Calculated properties

* methyl-terminated amorphous SiO2 with residual OH (2.8 Si-CH3 and 1.4 OH per nm²), a model of SiOCH, benzoic acid adsorbed, 1.45 nm² cell: ωB97M-V//r2SCAN+rVV10 (remark: not checked against measurements; one patch of a glass that a learned potential made; the slab may have a lower form) molecular E_ads, negative for exothermic adsorption -0.91 eV